a-SiO2 (4.1 OH/nm²), tricarbonyl(1,3-cyclohexadiene)ruthenium adsorbed on a full inhibitor layer of acetic acid (bound by AcOH + OH* → C2H3O2* + H2O; 3.4 per nm²), surface cell area 1.45 nm²; r²SCAN+rVV10 (remark: not checked against measurements; one patch of a glass that a learned potential made; the slab has a lower form); adsorption energy for molecular (undissociated) adsorption, negative if favourable: -0.73 eV